Calculated properties

crystal; symmetry; case; theory; remark; result
beta-silicon nitride; P6₃/m; pair made of an O interstitial defect and a B substitutional on Si, charge -1, atom: B with 4 N at 1.57 to 1.65 Å, part of the defect; r2SCAN ΔSCF; such values missed their lab check, which had only other elements; "B 1s BE shift referenced to the boron-on-silicon defect with charge -1 0.04 eV; initial-state contribution to the B 1s core-level shift relative to substitutional B on the Si site in charge state -1 0.05 eV; final-state component of the B 1s CLS (vs. B_Si with q = -1) -0.01 eV"
BN; F-43m; C on N's site next to interstitial H, charge 0, atom: B with 1 C at 1.56 Å and 3 N at 1.56 to 1.57 Å, 1.6 Å from the defect; r2SCAN ΔSCF; such values missed their lab check, which had only other elements; "B 1s core-electron binding energy shift (ΔCEBE) relative to the pristine lattice -0.92 eV; initial-state B 1s binding-energy shift with respect to the pristine crystal -0.85 eV; final-state contribution to the B 1s core-level shift relative to the perfect crystal -0.07 eV"
OH-terminated amorphous SiO₂ (4.1 OH nm⁻²); -; "B atom (in BCl2; bonded to 2 Cl, and to O of the surface) of the adsorbed product of the step O-H* + BCl3 → O-BCl2* + HCl, adsorbate coverage of 0.69 per nm²"; PBEsol ΔSCF on r2SCAN+rVV10 geometries; "not checked against measurements; one small patch, and a learned potential made the glass; the surface is metastable, as it has a lower form; the product may have lower forms"; B 1s binding energy shift relative to B bonded to 3 Cl in gas-phase BCl₃ -0.67 eV
NH₂/H-terminated Si(100)-(2×1) (one of each per dimer, all NH₂ on the same side of the dimer row); -; B atom (bonded to 3 Cl, and to N of the surface) of intact adsorbed BCl3, adsorbate coverage of 0.85 per nm²; r2SCAN ΔSCF on r2SCAN+rVV10 geometries; not checked against measurements; "B 1s binding energy shift relative to B bonded to 3 Cl in gas-phase BCl₃ -3.09 eV; initial-state part of BE(B 1s) − BE(1s of B bonded to 3 Cl in BCl₃ gas) -1.25 eV; core-hole screening part of the B 1s CLS relative to B coordinated to 3 Cl in an isolated BCl₃ molecule -1.84 eV"
clean Ru(0001); -; B atom (bonded to 3 H, and to 3 Ru of the surface) of intact adsorbed BH3, adsorbate coverage of 0.99 per nm²; RPBE ΔSCF on r2SCAN+rVV10 geometries; not checked against measurements; ΔBE(B 1s) vs. B bonded to 3 H in gas-phase BH₃, after adding the work function Φ of the adsorbate-free surface -4.23 eV
4H-SiC; P63mc; B on C's site next to O on C's site, 4H polytype, charge +1, on the C site with 4 Si at 1.89 Å and the C site with 4 Si at 1.88 to 1.90 Å, atom: B with 4 Si at 1.85 to 1.95 Å, part of the defect; HSE06 ΔSCF on r2SCAN geometries; such values missed their lab check, which had only other elements; B 1s BE shift referenced to the boron-on-silicon defect with charge -1 -2.85 eV